DFT results

An interstitial H atom (Hᵢ) in tetragonal Cd₅OS₄ in I4̄m2 was studied in DD-RSH-CAM, where its (+/0) level relative to the valence band maximum equals 2.25 eV and its (+/0) level's depth below the conduction band minimum equals 0.02 eV.

Within DFT (r2SCAN), monoclinic Y₆S₅(101̄) in C2/m (Y₆S₅ termination above Y₆S₅) is found to have a γ_surf of 0.7 J/m^2.

hexagonal TiP(101̄1) in P6₃/mmc (a half layer of P termination above P and Ti) was studied in DFT (r2SCAN), where its P surface-atom displacement along the outward normal, referenced to the slab center equals 0.05 Å.

Within DFT (r2SCAN), hexagonal Zr₅AlPb₃(0001) in P6₃/mcm (Zr₂Al termination above Zr₃Pb₃ and, on the other side, Zr₃Pb₃ termination above Zr₂Al) is found to have an avg. surface energy γ_s of 1.59 J/m^2 and a mean direction-averaged surface stress (tensile positive) of 1.4 N/m.

Within DFT (r2SCAN), the (011) surface of Sn4(C2O4)(PO4)2 in P21/c (ending in O over SnO, P and SnO) is found to have a theoretical electronic band gap of the surface of 1.09 eV.

Within DFT (r2SCAN), a neutral S vacancy in Sc5SeS5 in C2/m (site 4i at 0.17 0 0.33, S-rich) is found to have a defect formation enthalpy ΔH_f of 4.5 eV.

An Al-on-Te antisite defect (AlTe) in tetragonal LiAlTe₂ in I4̄2d (at the chemical potential limit most favorable to the defect) was studied in r²SCAN+rVV10 with HSE06 band edges (remark: further charges may be stable), where its E_f(q = -3, E_F = E_VBM) equals 11.66 eV.

F on O's site in La4Si2O7Se3 in I41/amd (site 32i at 0.12 0.11 0.04, in the growth that favours it most) was studied in r²SCAN with HSE06 band edges, where its E_f(q = +1, E_F = E_VBM) equals -0.60 eV, its E_f(q = 0, E_F = E_VBM) equals 2.37 eV and its E_f(q = -1, E_F = E_VBM) equals 4.53 eV.

The (011̄1) surface plane of trigonal Y₂O₂(CN₂) in P3̄m1 (O termination above N) was studied in DFT (r2SCAN), where its γ_surf equals 0.8 J/m^2.

Within DFT (r2SCAN), monoclinic AlVO₄(001) in C2/m (2 O termination above Al) is found to have a γ_surf of 0.6 J/m^2.

Within r²SCAN+rVV10, monoclinic ZrSeS in P2₁/m is found to have an electron affinity of the monolayer of 5.21 eV, a layer thickness d (between outermost atomic centres) of 3.19 Å, a strain ε of the layer when freed from the bulk of 0.0 %, an interlayer distance in the bulk crystal of 6.07 Å and a nearest atom-pair distance across the interlayer gap of 3.65 Å.

The (011) surface of La3Ni3Si7 in Amm2 (ending in half a plane of La over Si, Ni, Si, La, Si and Si and, on the other side, ending in half a plane of La over Si, Ni, Si, La, Si and Ni) was studied in DFT (r2SCAN), where its avg. surface energy γ_s equals 1.37 J/m^2 and its mean direction-averaged surface stress (tensile positive) equals 1.7 N/m.

A F-on-O substitution (FO) in B-Nb₂O₅ (8f (0.11, 0.45, 0.97)) was studied in hybrid DFT (HSE06) (remark: further charges may be stable), where its FWHM at room temperature of the luminescence from hole capture by a centre of charge 0 equals 0.66 eV.

K2VO2F3 in Pnma was studied in DFT (r2SCAN), where its formation energy per atom equals -2.9 eV/atom.

Within DFT (r2SCAN), rhombohedral NiFe(PO₄)₂ in R3 is found to have a formation energy per atom of -1.9 eV/atom.

Within r²SCAN+rVV10, Zn4TeSe3 in R3m is found to have an average volume per atom of 24 A^3/atom.

Within r²SCAN+rVV10 with HSE06 band edges, a Nd-on-Cd substitution (NdCd) in tetragonal ordered Mg₀.₄Cd₀.₂Zn₀.₄Te in I4̄m2 (at the chemical potential limit most favorable to the defect) is found to have an E_f(q = +1, E_F = E_VBM) of 0.37 eV, an E_f(q = 0, E_F = E_VBM) of 2.40 eV, an E_f(q = -1, E_F = E_VBM) of 4.61 eV, an E_f(q = -2, E_F = E_VBM) of 7.37 eV and an E_f(q = -3, E_F = E_VBM) of 9.94 eV.

A Gd-on-Zn substitution (GdZn) in spinel ZnRh₂O₄ was studied in r²SCAN with HSE06 band edges (remark: further charges may be stable), where its number of unpaired spins in the +1 charge state (4f electrons not counted) equals 0.00 and its number of unpaired spins in the 0 charge state (4f electrons not counted) equals 1.

A vacant O site (VO) in α-BeO was studied in hybrid DFT (HSE06) (remark: some electrons of v_O(-4) may be the host's own; v_O(-4) has rearranged away from the named sites; v_O(-4) may not be converged; the host may rearrange around v_O(-4)), where its (2-/4-) level relative to the valence band maximum equals 8.83 eV and its (2-/4-) level's depth below the conduction band minimum equals 0.74 eV.

An interstitial H atom (Hᵢ) in monoclinic RbBS₃ in P2₁/c was studied in hybrid DFT (HSE06), where its (+/-) level relative to the valence band maximum equals 1.27 eV and its (+/-) level's depth below the conduction band minimum equals 2.21 eV.

C49 TiGe₂(001) (a half layer of TiGe₂ termination above TiGe₂) was studied in DFT (r2SCAN), where its γ_surf equals 1.2 J/m^2.

Within DFT (r2SCAN), tetragonal GeV₄Se₈(110) in I4̄m2 (2 Se termination above 2 Se and 2 V) is found to have a site-projected magnetic moment of the outermost V atoms of 1.64 μB.

Within r²SCAN with HSE06 band edges, a Ho-on-Sr substitution (HoSr) in monoclinic SrMoO₄ in P2₁/c (at the chemical potential limit most favorable to the defect) is found to have a defect formation energy with E_F halfway between the VBM and CBM of -0.20 eV.

Within hybrid DFT (HSE06), dysprosium replacing tellurium in BaTeS3 in Pnma (remark: 4f levels left out) is found to have a (+/-) level relative to the valence band maximum of 1.12 eV and a (+/-) level's depth below the conduction band minimum of 1.56 eV.